DFT results

P at the (114)[11̄0] Σ9 STGB of fcc Cu, dopant on Cu site, 0.92 dopant atoms/nm²
functional: r2SCAN meta-GGA
remark: a lower structure may exist
shortest P-Cu distance: 2.36 Å
Bader charge of the P solute: -0.55 e
expansion normal to the boundary, relative to the clean one: 0.01 Å